Calculated properties

[LAK ΔSCF on r2SCAN geometries] amorphous In-Zn-O with In:Zn = 1:3, hydroxyl's O at interstitial H (charge -1; with two electrons trapped on metals) (remark: a learned potential made the glass; most sites may ionize in a larger cell; most sites include a lasting rearrangement of the glass; most sites are probably less stable than at charge +1): 1σ width of the O 1s core-level shift (CLS) distribution for 29 sites = 0.45 eV
[HSE06 ΔSCF on r2SCAN geometries] non-crystalline In–Ga–Zn oxide with [In]:[Ga]:[Zn] = 10:1:1, hydroxyl's O at an O vacancy holding two H (charge +2) (remark: a learned potential made the glass; some sites include a lasting rearrangement of the glass): 1σ width of the O 1s core-level shift (CLS) distribution for 7 sites = 0.26 eV
[HSE06 ΔSCF on r2SCAN geometries] amorphous In-Ga-O with In:Ga = 1:2, O atom (of those within 4 Å) whose 1s level changes most at interstitial H (charge -1) (remark: not checked against measurements; a learned potential made the glass; some sites include a lasting rearrangement of the glass; most sites probably have a lower form): 1σ width of the O 1s core-level shift (CLS) distribution for 32 sites = 0.53 eV
[HSE06 ΔSCF on r2SCAN geometries] amorphous In-Zn-O with In:Zn = 1:2, hydroxyl's O at interstitial H (charge -1; with two electrons trapped on metals) (remark: a learned potential made the glass; most sites may ionize in a larger cell; most sites include a lasting rearrangement of the glass; most sites are probably less stable than at charge +1): 1σ width of the O 1s core-level shift (CLS) distribution for 29 sites = 0.45 eV
[HSE06 ΔSCF on r2SCAN geometries] non-crystalline In–Ga–Zn oxide with [In]:[Ga]:[Zn] = 2:1:3, O atom (of those within 4 Å) whose 1s level changes most at interstitial H (charge -1) (remark: not checked against measurements; a learned potential made the glass; some sites aren't minima in HSE06; some sites include a lasting rearrangement of the glass; most sites probably have a lower form): 1σ width of the O 1s core-level shift (CLS) distribution for 28 sites = 0.41 eV
[LAK ΔSCF on r2SCAN geometries] non-crystalline In–Ga–Zn oxide with [In]:[Ga]:[Zn] = 4:1:1, O atom (of those within 4 Å) whose 1s level changes most at interstitial H (charge -1) (remark: not checked against measurements; a learned potential made the glass; some sites aren't minima in HSE06; some sites include a lasting rearrangement of the glass; most sites probably have a lower form): 1σ width of the O 1s core-level shift (CLS) distribution for 28 sites = 0.43 eV